1. an O vacancy with added N near the interface of amorphous HfO2 on amorphous SiO2 (model 2), 0.3 Å into the amorphous HfO2 from interface 1: hybrid DFT (HSE06) (remark: one site in one model; this method missed its lab check) isotropic 14N hyperfine parameter at the most spin-polarized atom in charge state 0 27.2 MHz
2. a Ga vacancy near the interface of pseudomorphic Al0.5Ga0.5N on GaN(0001), 1.0 Å into the Al0.5Ga0.5N from interface 2, the N face, (000-1), of GaN against Al0.5Ga0.5N, at a site bonded to 4 N: hybrid DFT (HSE06) (remark: one site in one model; the defect moves or rebonds away from this site; this method missed its lab check) isotropic 14N hyperfine parameter at the most spin-polarized atom in charge state +2 52.9 MHz